Calculated properties

Compound & Symmetry & Functional & Result \\
\hline
Fe7Sb10O18Br8 & P-1 & r2SCAN+U+rVV10 & calculated E$_g$^dir 2.25 eV \\
SrMn$_2$ScAsO$_3$ & No. 107 & r2SCAN meta-GGA & largest atom-resolved magnetic moment 3.94 μ_B; magnetisation μ$_{0M}$ 0.00 T; magnetic energy difference ΔE = E$_{other}$ − E$_{FM}$ (lowest-energy other order) -161 meV per magnetic atom \\